Calculated properties

Crystal  Symmetry  Method  Calculated least direct gap [eV]
Sr4PCl5  Immm  HSE06  2.69